When the (10-1) Mg6SeS5 surface (space group C2/m) (Mg6SeS5 termination above Mg6SeS5) is calculated with r²SCAN, the surface energy per unit area is 0.47 J m-2.
We ran HSE06 on interstitial Ga in hexagonal InGaO3 (space group P63/mmc) and found that its trap level Et − Ev (3+/+) is 2.92 eV and its trap depth Ec − Et (3+/+) is 0.36 eV.
We ran r²SCAN on the (0001) ZnSbAsO6 surface (space group P-31c) (a half layer of Zn termination above 3 O) and found that its surface energy per unit area is 0.58 J m-2.
We ran r2SCAN+rVV10 on the (001) Ba2TeF2 surface (space group I4/mmm) (a half layer of Te termination above Ba) and found that its surface energy per unit area is 0.75 J m-2.
When a configurationally random alloy of NbV0.25P0.75O5 (space group Pnma) is calculated with r²SCAN, the mixing enthalpy is 4.2 meV per atom, the interaction parameter Ω is 0.157 eV per shared site, the ρ_calc is 3.38 g/cm3 and the V/V_Vegard − 1 is -2.8 %.
When Pt migration by the interstitial mechanism in Ga2O3 (β-phase, charge +2) is calculated with RPA+ on r2SCAN's orbitals (remark: this method missed its lab check), the migration barrier along [0 1 0] is 1.36 eV.
When In on Cd's site in Cd2TeSe (space group I-42d) is calculated with r2SCAN+rVV10 with HSE06 band edges, the trap level Et − Ev (+/0) is 1.45 eV and the trap depth Ec − Et (+/0) is 0.01 eV.
When Be on Ga's site next to a vacancy of N in wurtzite GaN (space group P63mc) is calculated with HSE06, the complex binding energy (energy released on pairing) for EF at the VBM is 1.99 eV, the complex binding energy (energy released on pairing) for EF at midgap is 1.25 eV, the complex binding energy (energy released on pairing) for EF at the CBM is 1.14 eV and the complex binding energy (energy released on pairing) for neutral pair from neutral constituents is 3.93 eV.
When a neutral Mn vacancy in Mn2Rb3Cl7 (space group I4/mmm) (manganese-rich environment) is calculated with r2SCAN+U+rVV10, the ΔM_tot is 3 μB.
We ran r²SCAN on the (021) PdCo surface (space group Cmcm) (Co termination above Pd) and found that its site-projected magnetic moment of the outermost Co atoms is 2.17 μB and its site-projected magnetic moment of the outermost Pd atoms is 0.31 μB.
We ran HSE06 on a K vacancy in SnK4O4 (space group P-1) (Wyckoff 2i, at 0.26 0.91 0.33 in direct coordinates) (remark: further charges may be stable) and found that its trap level Et − Ev (0/−) is 0.77 eV and its trap depth Ec − Et (0/−) is 3.24 eV.
We ran r²SCAN on a hole trapped by its own lattice distortion in Cu3POSe3 (space group Cm) (remark: no self-trapped carrier was found) and found that its stabilisation energy of the self-trapped state is 0.00 eV.